crystal, space group, functional, B_0 [GPa]
CuMo₃Ti₄, Pmmm, MACE-MPA-0 (machine-learned potential), 133
VNO5, P4/nmm, rVV10, 87